Simulation summary

compound & symmetry & theory & remark & alloy formation enthalpy from the Cm parent compounds Sn$_2$Si$_3$CGe$_4$ and Pb$_2$Si$_3$CGe$_4$ [meV per atom] \\
\hline
CGe$_4$PbSi$_3$Sn & Cm, monoclinic & optB88-vdW & doubtful: the cell and its end members may not have kept one structure & 21.42 \\